{"formula": "LaAgOTe", "sg": "P4/nmm", "xc": "r2SCAN+rVV10", "calculated min. direct gap [eV]": 2.05}
{"formula": "vanadium molybdenum chloride (V₂MoCl₆)", "sg": "C2/c", "xc": "r2SCAN+U+rVV10", "calculated min. direct gap [eV]": 2.34}
{"formula": "BaBiO₂I", "sg": "P4/mmm", "xc": "DFT-HSE06", "calculated min. direct gap [eV]": 2.37}
{"formula": "rubidium mercury bromide (Rb₂HgBr₄)", "sg": "P2₁/m", "xc": "DFT-HSE06", "calculated min. direct gap [eV]": 3.39}